Simulation summary

According to rev-vdW-DF2, Ti(NMe2)4 adsorbed on bare Cu(111) (coverage 0.67 per nm², intact) has a shortest bond from adsorbate N to surface Cu of 2.15 Å.